Computed values

[LAK ΔSCF on r²SCAN geometries] amorphous InGaZnO4 (cooled at 3 K/ps), nearest metal to an H on metal at an O vacancy holding one H (charge -1; with two electrons trapped on metals) (remark: not checked against measurements; a learned potential made the glass; most sites may ionize in a larger cell; some sites include a lasting rearrangement of the glass; most sites are probably less stable than at charge +1): Ga 2p ΔBE spread (1σ over the 6 selected sites that are Ga) = 0.30 eV